Calculated properties

* Ru2Al3 in I4/mmm, Cl on Al's site near Al on Ru's site: DFT (r2SCAN) (remark: not checked against measurements) formation energy relative to that of off-center Cl on Ru's site -0.20 eV